DFT results

Q: What does r²SCAN give for SrTiO3 in the cubic Pm-3m structure with 6.25% of the Sr atoms replaced by Ce (1.0×10²¹ cm⁻³) (periodic array of neutral dopants, at the undoped r2SCAN lattice, site symmetry m-3m) (remark: not checked against measurements; forms that distort the whole host were lower)?
A: The interatomic distance from Ce averaged over its first nearest neighbors (1NN) is 2.707 Å, the displacement Δr of Ce relative to the host lattice site is 0.00 Å, the mag. moment/dopant is 0.94 μB and the mean NN distance dNN of the replaced atom (undoped host) is 2.762 Å.